{"formula": "BaMgMoO5", "sg": "No. 14", "xc": "DFT-r2SCAN", "ρ [g/cm^3]": 4.73, "decomposition energy ΔEd (compound minus competing phases) [meV per atom]": 149, "cohesive energy of the solid [eV atom⁻¹]": 5.61}
{"formula": "cobalt ditelluride", "sg": "No. 61", "xc": "r²SCAN+rVV10", "E_form [eV atom⁻¹]": -0.18, "experiment": "CoTe2 (Pnnm): formation enthalpy = -19.5 kcal/mol (measured at 603-723 K, corrected to 298 K with estimated heat capacity change, emf cell)"}
{"formula": "cubic perovskite SrCoO3", "sg": "Pm-3m", "xc": "DFT-r2SCAN", "bulk modulus K [GPa]": 158}
{"formula": "Bi2IrSe5", "sg": "No. 2", "xc": "r²SCAN+rVV10", "E_form [eV atom⁻¹]": -0.38}
{"formula": "Ti2AuIn", "sg": "I4/mmm", "xc": "DFT-PBEsol", "bulk modulus K [GPa]": 136}
{"formula": "O4PdTi", "sg": "No. 13", "xc": "r²SCANh", "computed min. direct gap [eV]": 1.76, "computed band gap with SOC [eV]": 1.57, "ρ [g/cm^3]": 5.88, "decomposition energy ΔEd (compound minus competing phases) [meV per atom]": 58}
{"formula": "Cu5O4Y", "sg": "No. 13", "xc": "r²SCAN+rVV10", "ρ [g/cm^3]": 5.99, "decomposition energy ΔEd (compound minus competing phases) [meV per atom]": 70, "cohesive energy of the solid [eV atom⁻¹]": 4.95}
{"formula": "BiBrHg3S3Se", "sg": "No. 198", "xc": "r²SCAN+rVV10", "volume [Å³/atom]": 29.2}
{"formula": "BaIrO8P2", "sg": "No. 12", "xc": "r²SCAN+rVV10", "shear modulus μ [GPa]": 39, "modulus of elasticity in tension [GPa]": 101}
{"formula": "Ca2FeLaMn2O9", "sg": "No. 165", "xc": "r²SCAN+U", "maximum local magnetic moment [Bohr magnetons]": 3.89, "magnetization [T]": 0.00, "energy gain of the FM state over the most stable alternative spin configuration [meV per magnetic atom]": -8}
{"formula": "BeCoCu (101) surface", "sg": "No. 123", "xc": "DFT-PBEsol", "work function φ [eV]": 4.40}
{"formula": "Se7Sn2", "sg": "No. 162", "case": "spin polarization neglected", "xc": "r²SCAN+rVV10", "ρ [g/cm^3]": 5.68, "cohesive energy of the solid [eV atom⁻¹]": 3.10}